Sc₂GeN (P6₃/mmc) was studied in r2SCAN+rVV10, where its mean linear thermal expansion coefficient at 300 K within the full quasi-harmonic approximation (r2SCAN) equals 9.8 ppm/°C, its absolute ratio of negative- to positive-Grüneisen mode contributions to thermal expansion at 300 K, calculated with r²SCAN equals 0.00 %, its minimum principal CTE α_min at 300 K (r2SCAN) equals 5.5 ppm/°C and its maximum directional CTE α_max (r2SCAN, 300 K) equals 11.3 ppm/°C.